{"compound": "rearranged F-bearing amorphous Al2O3 surface at an adsorbed HF coverage of 1.8 nm⁻²", "system": "1.11 nm² supercell", "method": "r²SCAN+rVV10", "remark": "a rebuilt layer, which a real surface needn't reach; from a provisional projection; one patch of a glass that a learned potential made", "mean fluorine–aluminum ICOHP for added fluorine that is 2-fold coordinated by aluminum and sits over 0.6 Å below at least one of those atoms [eV]": -4.86, "mean ICOBI per F–Al bond for added F coordinated to 2 Al and lying more than 0.6 Å below at least one of them": 0.36}
{"compound": "AlN(10-10), with one F on each top Al and one H on each top N, after adsorbing 6.5 HF per nm²", "system": "0.93 nm² supercell", "method": "r²SCAN+rVV10", "remark": "a rebuilt layer, which a real surface needn't reach; from a provisional projection", "mean F-Al ICOHP for added F bonded to 2 Al [eV]": -5.12, "mean F-Al bond order (ICOBI) for added F bonded to 2 Al": 0.38}